DFT results

PBEsol predicts that substitutional Sb on the Pb site (SbPb) in PbTiO3 [P-1] (1 in 8) (remark: doubtful: it includes the strain energy of another functional's geometry) has a substitution energy E_sub of 1.28 eV.